Computed values

## CuCdTh4 (I422)
LDA results
remark: doubtful: it includes the strain energy of another functional's geometry
ΔH_mix relative to Th2Cu (I4/mcm) and Th2Cd (I4/mcm): 34.50 meV/atom